At the r2SCAN level, PbBiCuSnSe₄ (R3m) (carriers: holes, per-atom: 0.05) shows a r2SCAN-calculated critical temperature for superconductivity at a hole doping level of 0.05 per atom of 0.1 K, a Tc (anisotropic, r2SCAN, 0.05 holes/atom) of 0.2 K, an e-ph coupling parameter for 0.05 doped holes per atom using the r²SCAN functional of 0.35 and a logarithmic average phonon frequency ω_log at 0.05 holes per atom in r2SCAN of 8.6 meV. According to r2SCAN, K₃CuSn₂Si₂ (Pmmn) (carriers: holes, per-atom: 0.05) has a r2SCAN-calculated critical temperature for superconductivity at a hole doping level of 0.05 per atom of 0.0 K, a Tc (anisotropic, r2SCAN, 0.05 holes/atom) of 0.0 K, an e-ph coupling parameter for 0.05 doped holes per atom using the r²SCAN functional of 0.29 and a logarithmic average phonon frequency ω_log at 0.05 holes per atom in r2SCAN of 11.9 meV.